{"formula": "La2SiP", "sg": "Cmcm", "xc": "r2SCAN meta-GGA", "phonon mean-free-path at a normalised accumulated thermal conductivity of 0.5 at 600 K (Peierls–Boltzmann equation, r²SCAN) [nm]": 29.4, "proportion of heat-carrying phonon scattering due to four-phonon interactions in an r2SCAN BTE calculation at 600 K [%]": 12.4}
{"formula": "Ga4Ca3O9", "sg": "Cmm2, no. 35", "xc": "r2SCAN meta-GGA", "phonon mean-free-path at a normalised accumulated thermal conductivity of 0.5 at 600 K (Peierls–Boltzmann equation, r²SCAN) [nm]": 7.5, "proportion of heat-carrying phonon scattering due to four-phonon interactions in an r2SCAN BTE calculation at 600 K [%]": 24.0}